DFT results

zinc-blende SiGe [F-43m], P on Si's site next to Sb on Si's site, an ordered alloy by DFT (r2SCAN) -> (2+/+) CTL above the VBM 0.65 eV
β-Ga₂O₃ [C2/m, monoclinic], substitutional F impurity at the O site complexed with a substitutional Cl impurity at the O site by hybrid DFT (HSE06) (remark: shallow levels aren't counted) -> lowest-energy charge state throughout the bandgap 2 e
CrB-type GaLa, (001) slab, GaLa-terminated, with GaLa beneath by DFT (r2SCAN) -> E_surf 1.0 J/m^2
half-Heusler PdScSb, (111) slab, Sc-terminated, with Pd beneath, from the bulk band edges by hybrid DFT (HSE06) -> E_vac − E_VBM 3.5 eV
cubic W-Mo compound W₇Mo [Im-3m, cubic], (100) slab, terminated by half a plane of W, with W₃Mo beneath by DFT (r2SCAN) -> directionally averaged tensile surface stress 3.3 N/m
HfO2 [Pca21], Mg on Hf's site next to Zr on Hf's site by hybrid DFT (HSE06) -> binding energy of the complex (energy released on pairing) for Mg_Hf[2−] + Zr_Hf[0] → (Mg_Hf–Zr_Hf)[2−] 0.04 eV
calcite-type ScBO₃, substitutional Ge impurity at the B site, under the most favorable growth conditions for the defect by r2SCAN with HSE06 band edges (remark: further charges may be stable) -> ΔEf(q = +1) with the Fermi energy at the VBM -1.88 eV, ΔEf(q = 0) with the Fermi energy at the VBM 2.72 eV, ΔEf(q = -1) with the Fermi energy at the VBM 6.91 eV
tetragonal manganese titanium oxide Mn₂TiO₄ [P4₃22, tetragonal], (110) slab, terminated by half a plane of Mn, with O beneath by r2SCAN+U -> outward relaxation of surface Mn atoms relative to the slab center -0.75 Å
hexagonal lanthanum rhodium silicide La₂RhSi₃ [P6/mmm, hexagonal], (20-21) slab, RhSi₃-terminated, with 4 La beneath by DFT (r2SCAN) -> E_surf 1.2 J/m^2
LN-type SnZnO₃, substitutional Pm impurity at the Zn site by hybrid DFT (HSE06) (remark: 4f levels left out) -> (+/0) CTL above the VBM 3.13 eV, (+/0) CTL below the CBM 0.01 eV
hexagonal lanthanum titanium antimonide La₃TiSb₅ [P6₃/mcm, hexagonal], (10-10) slab, La-terminated, with Sb beneath by r2SCAN+rVV10 -> E_surf 0.8 J/m^2
rhombohedral Ba-Co-Rh-Ga compound Ba₂CoRhGa₆ [R-3m, rhombohedral], (10-11) slab, Rh-terminated, with Ga beneath by DFT (r2SCAN) -> workfunction 3.7 eV
Fe₁.₁₂₅Si₁.₈₇₅N₄ [P6₃/m, hexagonal], random substitutional alloy by hybrid DFT (HSE06) -> calculated VBM–CBM gap 0.3 eV
hexagonal Ce-Cu-Pb compound CeCuPb [P6₃/mmc, hexagonal], (10-10) slab, terminated by half a plane of Ce, with CuPb beneath by DFT (r2SCAN) -> directionally averaged tensile surface stress 0.3 N/m
triclinic MnBaP₂O₇ [P-1, triclinic], (001) slab, BaO-terminated, with PO₂ beneath, from the bulk band edges by r2SCAN+U -> E_vac − E_VBM 5.3 eV
tetragonal strontium titanium oxide SrTiO₃ [P4mm, tetragonal], Ti-site vacancy by r2SCAN with HSE06 band edges (remark: further charges may be stable; By its imaginary polar vibration the perfect crystal would distort at 0 K, and these numbers are for the undistorted form) -> (2+/+) CTL above the VBM 0.83 eV, (2+/+) CTL below the CBM 2.53 eV, (+/4−) CTL above the VBM 1.01 eV, (+/4−) CTL below the CBM 2.35 eV
monoclinic AgK₂As₃Se₆ [P2₁/c, monoclinic], substitutional Ho impurity at the Ag site by r2SCAN+rVV10 with HSE06 band edges (remark: further charges may be stable; 4f levels left out) -> (2+/0) CTL above the VBM 0.72 eV, (2+/0) CTL below the CBM 1.41 eV
HfZrO4 [Cmmm], C on Zr's site by hybrid DFT (HSE06) -> (4+/0) CTL above the VBM 0.90 eV, (4+/0) CTL below the CBM 4.41 eV, (0/2−) CTL above the VBM 4.53 eV, (0/2−) CTL below the CBM 0.78 eV
monoclinic BiN₂F₃ [P2₁/m, monoclinic], (001) slab, N-terminated, with N beneath by r2SCAN+rVV10 -> calculated Eg,surf 5.33 eV
triclinic SrZrP₂O₈ [P-1, triclinic], O-site vacancy, atomic position 2i: 0.31, 0.9, 0.58 by DD-RSH-CAM (remark: further charges may be stable) -> (2+/0) CTL above the VBM 4.83 eV, (2+/0) CTL below the CBM 3.59 eV
tetragonal ZrSiO₄ [I4₁/amd, tetragonal], (110) slab, terminated by 2 O, with ZrSi beneath by DFT (r2SCAN) -> filled surface-state level above Ev 0.26 eV, energy of the lowest unoccupied surface state below the CBM 0.14 eV, directionally averaged tensile surface stress 3.0 N/m
monoclinic cesium actinium zirconium selenide Cs₂Ac₂ZrSe₆ [C2/m, monoclinic], substitutional Cr impurity at the Zr site by r2SCAN+rVV10 with HSE06 band edges -> (2+/+) CTL above the VBM 0.06 eV, (2+/+) CTL below the CBM 2.62 eV, (+/−) CTL above the VBM 0.59 eV, (+/−) CTL below the CBM 2.09 eV, (−/2−) CTL above the VBM 2.53 eV, (−/2−) CTL below the CBM 0.15 eV
tetragonal Ca-Mg-Sn compound CaMg₄Sn₂ [P4₂/mnm, tetragonal], (110) slab, terminated by half a plane of Mg, with Sn beneath by DFT (r2SCAN) -> workfunction 3.6 eV
trigonal hafnium tungsten oxide HfW₂O₈ [P-3m1, trigonal] by r2SCAN+rVV10 -> calculated VBM–CBM gap 4.2 eV